DFT results

Calculations on WGe₂ (tungsten digermanide) (I4/mmm) with PBEsol+SOC yield an electrical resistivity at 300 K of 35.0 uOhm cm. Calculations on Er3Cu4Si4 (Immm) with r²SCAN yield a √⟨u_a²⟩ of Er at 298 K of 0.064 Å, a square root of the b-axis mean-square displacement of Er at 298 K of 0.075 Å, a u_rms,∥c(Er, 298 K) of 0.064 Å, a √⟨u_a²⟩ of Cu at 298 K of 0.090 Å, a square root of the b-axis mean-square displacement of Cu at 298 K of 0.078 Å and a u_rms,∥c(Cu, 298 K) of 0.098 Å. Calculations on Bi4SiSe7 (P-3m1) with HSE06+SOC yield a σa/τ (undoped, 300 K) of 0.015 ×10¹⁸ per Ω m s, a σa/τ (undoped, 600 K) of 0.56 ×10¹⁸ per Ω m s and a σa/τ (undoped, 900 K) of 2.2 ×10¹⁸ per Ω m s. With r²SCAN, we obtain for corundum-type In2O3 (R-3c) (at 300 K) a frequency at which the normalised accumulated lattice thermal conductivity for 100 nm crystallites reaches 50% of 94 cm^-1 and a frequency at which the normalised accumulated lattice thermal conductivity for 100 nm crystallites reaches 90% of 201 cm^-1.